Simulation summary

[r2SCAN meta-GGA] non-crystalline zinc gallium oxide (Zn0.63Ga0.37O1.185) (remark: a learned potential made the glass): static relative permittivity = 11.4
[r2SCAN meta-GGA] a-Mo-B-W (40 at.% B and 6 at.% W, balance Mo) (remark: a learned potential made the glass): density (d) = 9.306 g/cm3, mean bond length ⟨d⟩ = 2.581 Å, E_form = -0.0749 eV per atom
[r2SCAN+rVV10] amorphous Si52La40Ti8 oxide (remark: a learned potential made the glass): density (d) = 4.350 g/cm3, Young's modulus (Y) = 76.3 GPa, average cation CN = 5.44, mean bond length ⟨d⟩ = 2.133 Å, E_form = -3.35 eV per atom
[r2SCAN with HSE06's shift] non-crystalline As-Te-Sb-Sn (32 at.% Te, 9 at.% Sb and 9 at.% Sn, balance As) (remark: a learned potential made the glass): refractive index (1550 nm) = 5.116
[r2SCAN+rVV10] non-crystalline Te-S-As (32 at.% S and 8 at.% As, balance Te) (remark: a learned potential made the glass): density (d) = 4.791 g/cm3, Young's modulus (Y) = 18.3 GPa, average coordination number = 2.27, mean bond length ⟨d⟩ = 2.596 Å, E_form = 0.0976 eV per atom
[r2SCAN+rVV10] non-crystalline niobium lanthanum hafnium oxide (Nb0.5La0.44Hf0.06O2.03) (remark: a learned potential made the glass): density (d) = 5.775 g/cm3, Young's modulus (Y) = 84.1 GPa, average cation CN = 6.67, mean bond length ⟨d⟩ = 2.260 Å, E_form = -3.36 eV per atom
[r2SCAN meta-GGA] non-crystalline silicon magnesium aluminum oxide (Si0.37Mg0.36Al0.27O1.505) (remark: a learned potential made the glass): E_form = -2.976 eV per atom
[r2SCAN meta-GGA] non-crystalline silicon boron phosphorus oxide (Si0.56B0.34P0.1O1.88) (remark: a learned potential made the glass): static relative permittivity = 3.61
[r2SCAN meta-GGA] amorphous Si21Se52Te27 (remark: a learned potential made the glass): static relative permittivity = 11.3
[HSE06 hybrid DFT] non-crystalline lanthanum aluminum silicon oxide (La0.5Al0.31Si0.19O1.595) (remark: a learned potential made the glass): computed bandgap energy with band tails included = 5.38 eV
[r2SCAN with HSE06's shift] non-crystalline Se-Sb-Ge (25 at.% Sb and 21 at.% Ge, balance Se) (remark: a learned potential made the glass): refractive index (1550 nm) = 3.279
[r2SCAN+rVV10] non-crystalline SiC3N (density 3.125 g/cm³) (remark: a learned potential made the glass): Young's modulus (Y) = 383 GPa, average coordination number = 3.54, mean bond length ⟨d⟩ = 1.621 Å, E_form = 0.0745 eV per atom, pressure (−Tr(σ)/3) = 12 GPa
[r2SCAN meta-GGA] a-Mo-B (27 at.% B, balance Mo) (remark: a learned potential made the glass): density (d) = 9.089 g/cm3, average coordination number = 12.0, mean bond length ⟨d⟩ = 2.687 Å, E_form = 0.0296 eV per atom
[r2SCAN meta-GGA] non-crystalline silicon yttrium boron oxide (Si0.38Y0.37B0.25O1.69) (remark: a learned potential made the glass): static relative permittivity = 8.78
[r2SCAN+rVV10] non-crystalline SiBC18 (density 3.424 g/cm³) (remark: a learned potential made the glass): Young's modulus (Y) = 794 GPa, average coordination number = 3.97, mean bond length ⟨d⟩ = 1.574 Å, E_form = 0.598 eV per atom, pressure (−Tr(σ)/3) = 24 GPa
[r2SCAN meta-GGA] non-crystalline Se-Te-Ge (25 at.% Te and 20 at.% Ge, balance Se) (remark: a learned potential made the glass): static relative permittivity = 13.5